Computed values

compound & symmetry & system & method & result \\
\hline
chalcopyrite CdSnAs2 & I-42d & (110) surface, ending in CdSnAs2 over CdSnAs2 & r²SCAN+rVV10 & outward displacement of the outermost Cd atoms relative to the slab centre -0.49 angstrom; outward displacement of the outermost Sn atoms relative to the slab centre -0.49 angstrom \\
Sc$_2$RuAu & P4/mmm & (100) surface plane, terminated by half a plane of Sc over RuAu & DFT (r2SCAN) & outward displacement of the outermost Sc atoms relative to the slab centre -0.28 angstrom \\
NiAl3 & Pnma & (100) surface, ending in Al over Ni & DFT (r2SCAN) & outward displacement of the outermost Al atoms relative to the slab centre -0.28 angstrom \\
YAl$_3$N$_4$ & Cm & (010) surface plane, terminated by YAl$_3$N$_4$ over YAl$_3$N$_4$ & DFT (r2SCAN) & outward displacement of the outermost Y atoms relative to the slab centre 0.38 angstrom \\
Rb$_2$ZrMo$_3$O$_{12}$ & C2/c & (100) surface plane, terminated by O over O and Rb & DFT (r2SCAN) & outward displacement of the outermost O atoms relative to the slab centre -0.05 angstrom \\
D03 Fe$_3$Ga & Fm-3m & (110) surface plane, terminated by Fe$_3$Ga over Fe$_3$Ga & DFT (r2SCAN) & outward displacement of the outermost Ga atoms relative to the slab centre 0.10 angstrom \\
BiGe4Te5 & Immm & (011) surface, ending in half a plane of Te over Ge, Te and Ge & r²SCAN+rVV10 & outward displacement of the outermost Te atoms relative to the slab centre 0.05 angstrom \\
Fe$_5$Si$_3$ & Im-3m & (211) surface plane, terminated by half a plane of Fe$_2$Si$_2$ over Fe$_3$Si & DFT (r2SCAN) & outward displacement of the outermost Fe atoms relative to the slab centre -0.01 angstrom; outward displacement of the outermost Si atoms relative to the slab centre 0.10 angstrom \\
CsUVO6 & P21/c & (021) surface, ending in O (out of CsUV2O9) over CsUV2O8 (out of CsUV2O9) and O & DFT (r2SCAN) & outward displacement of the outermost O atoms relative to the slab centre -0.24 angstrom \\
MoCr$_2$C & Cmcm & (100) surface plane, terminated by MoCr$_2$C over MoCr$_2$C & DFT (r2SCAN) & outward displacement of the outermost Mo atoms relative to the slab centre -0.10 angstrom; outward displacement of the outermost Cr atoms relative to the slab centre -0.05 angstrom; outward displacement of the outermost C atoms relative to the slab centre -0.03 angstrom \\
ErPt2Si2 & P4/nmm & (112) surface, ending in PtSi over Er2Pt2Si2 & DFT (r2SCAN) & outward displacement of the outermost Si atoms relative to the slab centre -0.10 angstrom; outward displacement of the outermost Pt atoms relative to the slab centre -0.29 angstrom \\
Ca$_2$Pd$_6$Ge & C2/m & (100) surface plane, terminated by CaPd$_2$ over Pd & DFT (r2SCAN) & outward displacement of the outermost Pd atoms relative to the slab centre -0.04 angstrom; outward displacement of the outermost Ca atoms relative to the slab centre 0.03 angstrom \\